First-principles data

| Crystal | Space group | System | Theory | Remark | Result |
|---|---|---|---|---|---|
| aqueous SiF₃-OSi(OH)₂F + F⁻ reaction (Si–O cleavage, SiO₂ cluster model) | - | with 3 extra explicit water molecules and 1 M etchant, via an associative route | ωB97M-V/C-PCM//B3LYP-D4 | this method missed its lab check; the change with temperature is unreliable | common logarithm of the transition-state theory (TST) rate per bond per second in 1 molar etchant at 80 °C 5.0 |
| a vacancy of O at the 180° domain wall on (100) in polar orthorhombic (Pca21) HfO2 | - | with the tetragonal pattern reversed and the polar layers in register, charge 0, defect at (0.25, 0.75, 0.25) of the non-polar parent's cell, 3-fold O site, one defect per 51 Å² of wall, wall moving with oxygen crossing the cation plane | PBEsol on r2SCAN+rVV10 geometries | not checked against measurements; the wall slides freely from some places | overall DW propagation barrier across the defect site (easier direction) 0.428 eV; highest overall energy barrier for domain-wall motion past the defect in the harder direction 0.453 eV |
| P_Al in Al₃Ta(110) (Al-terminated, top-plane site) | - | - | BEEF-vdW on rescaled rev-vdW-DF2 geometries | the same calculation in rev-vdW-DF2 missed its lab check on pure metals | formation energy of substitutional P at the Al site relative to PH₃(g) − 3/2 H₂(g) and Al(s) -0.40 eV; impurity segregation energy, E(this site) − E(same site type 5.3 Å deep) -1.04 eV |
| Si(100)-(2×1), with one H on each dimer atom | - | etch step F2(g) → F (on a further Si and a further Si) + F (on a further Si), with the surface's Si-Si parted (the first reaction of F2 near the Si-Ge back bond of (*Ge)(*Si)(*SiH)SiH; Ge in place of one of the site's Si neighbours), 1.18 nm² cell | rev-vdW-DF2//r2SCAN+rVV10 | not checked against measurements | ΔE_rxn (separated reactants → product) -5.42 eV |
| reaction Ru(tmm)(CO)3* → Ru(CH2C(CH)CH2)(CO)3* + H* on Ru(0001) precovered with 3.8 NH per nm² | - | 1.59 nm² cell, tmm: trimethylenemethane | harmonic transition-state theory on optB88-vdW//rev-vdW-DF2 | the same calculation in rev-vdW-DF2 missed its lab check on clean surfaces' barriers; an adsorbed state may be short-lived; may be too fast, as any rise to the separated fragments isn't counted | log10 k_fwd (s⁻¹) at 200 °C 9.0; log10 k_fwd (s⁻¹) at 300 °C 9.7; log10 k_fwd (s⁻¹) at 400 °C 10.2 |
| InGaZnO₄ with an amorphous structure | - | O atom (bonded to 1 In and 2 Zn; to 1 In, 1 Ga and 2 Zn without the defect; 3.88 Å from the defect) at an O vacancy (charge 0; the missing O was bonded to 1 In, 1 Ga and 1 Zn; nearest metals In at 1.8 Å, Zn at 1.9 Å, Ga at 2.3 Å, In at 2.9 Å and In at 3.5 Å) | r2SCAN | such values missed their lab check; a learned potential made the glass | ¹⁷O quadrupolar coupling constant C_Q -2.67 MHz; asymmetry parameter of the nuclear quadrupole interaction 0.61 |
| δ-YH2 | Fm-3m | - | RPBE + Boltzmann transport with electron-phonon scattering | the same calculation in r2SCAN missed its lab check | resistivity due to electron-phonon scattering at 295 K 15.2 uOhm cm; carrier mean free path of the electrons at 295 K, as the ρλ product over the electron-phonon resistivity 10.1 nm |
| amorphous In-Ga-Zn-O (In:Ga:Zn = 4:1:1) | - | O vacancy (charge +1; the missing O was bonded to 3 In; nearest metals In at 1.8 Å, In at 2.3 Å, In at 2.7 Å, In at 3.8 Å and In at 3.9 Å) | HSE06 | not checked against measurements; a learned potential made the glass; it may ionize in a larger cell | ΔE vs. the mean of the q+1 and q−1 charge states (state q never stable if ΔE > 0) 0.73 eV |